Q: What does MN15 give for Sr₄SnO₆ in R-3c, #167?
A: The onset of strong absorption (10 per μm) is 6.895 eV, the reflectance at 589 nm is 7.978 %, the refractive index at 589 nm is 1.787, the extinction coefficient at 589 nm is 0.000, the refractive index at 193 nm is 2.133 and the extinction coefficient at 193 nm is 0.099.

Q: What does r2SCAN give for Fe2Ge8As3P5 in P1?
A: The onset of strong absorption (10 per μm) is 1.774 eV, the reflectance at 589 nm is 47.92 %, the refractive index at 589 nm is 5.278, the refractive index at 193 nm is 1.399 and the extinction coefficient at 193 nm is 3.006.

Task: estimate the r2SCAN result for ordered Zn₀.₇₅Cd₀.₂₅Se in Amm2, #38.
Answer: onset of strong absorption (10 per μm) 3.231 eV, refractive index at 193 nm 2.380 and extinction coefficient at 193 nm 1.718

Task: estimate the r2SCAN result for Fe2Si8As3P5 in P1.
Answer: onset of strong absorption (10 per μm) 2.048 eV, reflectance at 589 nm 44.72 %, refractive index at 589 nm 4.967, refractive index at 193 nm 1.595 and extinction coefficient at 193 nm 3.134

Q: What does r2SCAN give for Ag₄B₄TeSSe₆ in P1, #1?
A: The onset of strong absorption (10 per μm) is 2.670 eV, the reflectance at 589 nm is 28.81 %, the refractive index at 589 nm is 3.318, the extinction coefficient at 589 nm is 0.017, the refractive index at 193 nm is 2.024 and the extinction coefficient at 193 nm is 1.900.

Q: What does r²SCANh give for MgAs₄ in P2₁/c, #14?
A: The onset of strong absorption (10 per μm) is 2.147 eV, the reflectance at 589 nm is 35.61 %, the refractive index at 589 nm is 3.908, the extinction coefficient at 589 nm is 0.436, the refractive index at 193 nm is 1.661 and the extinction coefficient at 193 nm is 2.618.

Q: What does SCAN give for Si₂PN in P2/m, #10?
A: The onset of strong absorption (10 per μm) is 2.054 eV, the reflectance at 589 nm is 31.34 %, the refractive index at 589 nm is 3.462, the extinction coefficient at 589 nm is 0.510, the refractive index at 193 nm is 2.321 and the extinction coefficient at 193 nm is 1.957.

Task: estimate the r2SCAN result for MgAs₃P in Pc, #7.
Answer: onset of strong absorption (10 per μm) 1.974 eV, reflectance at 589 nm 36.07 %, refractive index at 589 nm 3.925, extinction coefficient at 589 nm 0.550, refractive index at 193 nm 1.685 and extinction coefficient at 193 nm 2.563